1. wurtzite beryllium oxide, fluorine dopant on an oxygen site, defect charge of +1: r²SCAN (remark: such values missed their lab check, which had only other elements) initial-state Be 1s binding-energy shift from the perfect crystal (mean over 3 atoms 1.8 Å from the defect's centre) 1.17 eV, initial-state Be 1s binding-energy shift from the perfect crystal (one atom 1.9 Å from the defect's centre) 1.15 eV